Simulation summary

Calculations on the band of the Si-O stretch of OH bonded to Si (mixed with the bend of OH bonded to Si; motion of the slab's own bonds; 7 modes per cell) at the reacting site before the step O-H* + Si(nPr)(OMe)3 → O-Si(OMe)3* + C3H8 on α-cristobalite SiO2(101) surface with 4.9 single silanol groups per nm² (1.6 nm² supercell) with PBEsol (remark: not checked against measurements; rough, from few k-points) yield an IIR per cell (in-plane, x + y) of 900 km/mol.